formula, space group, measured, method, formation energy from the elements [eV per atom]
PbRuCs2H6, "Fm-3m, No. 225", -, r²SCAN, 0.01
RbNa2AuO2, Pnnm, -, GGA-PBE, -1.07
V3Cr2Ba2O9, "P4/mmm, No. 123", -, GGA-PBE, -2.31
KMg2PCl2, P-3m1, -, r2SCAN+rVV10, -1.61
Co4TiMgB4, "P4/mmm, No. 123", -, r²SCAN, -0.35
AgSr, "Pnma, No. 62", -, r²SCAN, -0.29
GaIn4Ni3, "R-3m, No. 166", -, r²SCAN, -0.23
IrSeI, C2/m, -, rev-vdW-DF2, -0.14
silver antimony sulfide, "Fd-3m, No. 227", "AgSbS2 (phase not stated): formation enthalpy = -103 kJ/mol (298 K, EMF)", r²SCAN, -0.19
Li5OI3, "P4/m, No. 83", -, GGA-PBE, -1.33
ZrHf2S6, "P-31m, No. 162", -, GGA-PBE, -1.57
TiCr2Te4, "C2/m, No. 12", -, GGA-PBE, -0.35